NbTiPbBaO₆ (I4/mmm) | rMS-RPBEl | density of states N(E) averaged over approximately E_F ± 0.4 eV 0.240 states/eV per atom
NiRu₂B₂ (P4/mbm), point defect Pt_{Ni}, 1-in-8 replacement | r²SCAN+rVV10 | density of states N(E) averaged over approximately E_F ± 0.4 eV 0.613 states/eV per atom
PtNiVSi₃ (I2₁2₁2₁) | DFT-r2SCAN | density of states N(E) averaged over approximately E_F ± 0.4 eV 0.469 states/eV per atom | spin polarisation near the Fermi level 56.00 % | highest spin moment of any atom 0.896 Bohr magnetons
InCu₆O₈ (Fm-3m) | rMS-RPBEl | density of states N(E) averaged over approximately E_F ± 0.4 eV 0.428 states/eV per atom
Ni₅Co₅Fe₂ (C2/m) | DFT-PBEsol | density of states N(E) averaged over approximately E_F ± 0.4 eV 1.054 states/eV per atom | spin polarisation near the Fermi level -56.37 % | highest spin moment of any atom 2.665 Bohr magnetons
MoTa₂N₃ (P-6m2), neutral point defect Vac_{N} (next to 6 Ta), 24-site supercell | revTPSS | density of states N(E) averaged over approximately E_F ± 0.4 eV 0.375 states/eV per atom
AlCo₃Sc₂ (R-3m), point defect Si_{Al}, 1-in-4 replacement | DFT-PBEsol | density of states N(E) averaged over approximately E_F ± 0.4 eV 1.188 states/eV per atom
GaZnMg (C2/m) | r²SCAN+SOC | density of states N(E) averaged over approximately E_F ± 0.4 eV 0.284 states/eV per atom
Ni₃Cu₃Pt₄Ir₄ (P1) | r²SCAN+rVV10 | density of states N(E) averaged over approximately E_F ± 0.4 eV 1.159 states/eV per atom
Ru2Rh2Co3 (Cm) | DFT-PBEsol | density of states N(E) averaged over approximately E_F ± 0.4 eV 1.247 states/eV per atom | spin polarisation near the Fermi level -22.53 % | highest spin moment of any atom 1.805 Bohr magnetons
InPdTi₆ (Pm-3) | r²SCAN-L | density of states N(E) averaged over approximately E_F ± 0.4 eV 1.295 states/eV per atom
ordered In₀.₇₅Ga₀.₂₅Bi (P-43m), point defect Ge_{Ga}, 1-in-4 replacement | DFT (LDA) | density of states N(E) averaged over approximately E_F ± 0.4 eV 0.477 states/eV per atom